DFT results

Sr2ScRuO6 (space group R-3), N(O) center, site fraction 1/18 by PBEsol (remark: not the ground state; doubtful: two programs disagree under PBEsol) => substitutional energy 3.5 eV
InSiTe3 (space group P-31m), Cd(In) center, site fraction 1/6 by BEEF-vdW => substitutional energy 0.5 eV
Ti2TaPt3 (space group Imma), Mn(Ti) center (next to 8 Pt, 2 Ta and 2 Ti), site fraction 1/12 by PBEsol (remark: doubtful) => substitutional energy 1.1 eV
Ag3PSe4 (space group Pmn21), Al(P) center, site fraction 1/4 by optB86b-vdW (remark: doubtful: it includes the strain energy of another functional's geometry) => substitutional energy -1.3 eV